1. first transition state in the aqueous cleavage of the Al-N bond of Al(OH)2(H2O)-NHAl(OH)2(H2O) (a cluster model of AlN) by NH2OH (by its O), 3 further explicit waters, etchant at 1 mol/L, a path on which the metal first binds the new group; at this point: Al-O forms: B3LYP-D4/C-PCM internuclear distance of the scissile Al–N bond to the leaving group 1.925 Å, imaginary frequency magnitude 105 cm⁻¹, length of the forming Al–O bond 2.631 Å, angle between the forming bond and the leaving-group bond 80 °
2. the product complex of the gas-phase ligand exchange Mo((CH3)3CN)2(N(CH3)2)2 + AlH(CH3)2 → MoH((CH3)3CN)2(N(CH3)2) + Al(N(CH3)2)(CH3)2, singlet: ωB97X-D3(BJ) Al-N internuclear distance for the bond formed in going from reactants to products 1.93 Å, Mayer bond order of the Al–N bond formed in the reaction 0.59
3. NiSi (space group No. 62), Al–N complex, with Al substituting for Si and N sitting off-center in the Ni vacancy,, MnP prototype, 96 atoms in the defect-free supercell: r2SCAN meta-GGA Al–N interatomic distance (most energetically favourable geometry identified) 1.90 Å
4. intermediate species in Al–N bond rupture via HCl attack on Al(OH)₂(H₂O)-NH₂ (a molecular model of AlN) in aqueous medium, 3 further explicit waters, etchant at 1 mol/L, its parts already together, a path on which the metal first binds the new group; at this point: with the bond whole and a new group other than water on the metal: B3LYP-D4/C-PCM internuclear distance of the scissile Al–N bond to the leaving group 2.055 Å, new Al–Cl bond length 2.245 Å, angle of the new bond relative to the bond to the leaving group 89 °
5. transition state of the gas-phase ligand exchange Ru(Me-amd)2(CO)2 + AlCl3 → Ru(Me-amd)Cl(CO)2 + Al(Me-amd)Cl2, singlet path, step 1 of 2; Me-amd: N,N'-dimethylacetamidinate: ωB97X-D3(BJ) Al-N internuclear distance for the bond formed in going from reactants to products 1.89 Å, Mayer bond order of the Al–N bond formed in the reaction 0.73